Computed values

When a pair made of interstitial H and interstitial N (Hᵢ–Nᵢ) in 4H-SiC (4H polytype, charge +1, spin 1/2, about Cs symmetry, nucleus: C with 1 H at 1.09 Å, 1 N at 1.35 Å and 2 Si at 1.87 Å, 1.35 Å from the atom with the most spin) is calculated with r²SCAN on HSE06 geometries (remark: in a test radical the isotropic part was over 25% off the all-electron value), the isotropic ¹³C hyperfine coupling constant is 1.26 MHz and the dipolar ¹³C hyperfine coupling constant T (A∥ = a_iso + 2T) is 20.1 MHz.
When F on C's site in C (space group Fd-3m) (charge -2, spin 1/2, about Cs symmetry, nucleus: C with 3 C at 1.45 to 1.46 Å, 2.95 Å from the atom with the most spin, mean of 2 alike) is calculated with HSE06, the isotropic ¹³C hyperfine coupling constant is 25.6 MHz, the dipolar ¹³C hyperfine coupling constant T (A∥ = a_iso + 2T) is 10.8 MHz, the spin density integrated over the atom's Voronoi cell is 0.087 electrons, the local s-channel spin population (PAW-sphere projection) is 0.005 electrons and the PAW-sphere p spin population of the atom is 0.057 electrons.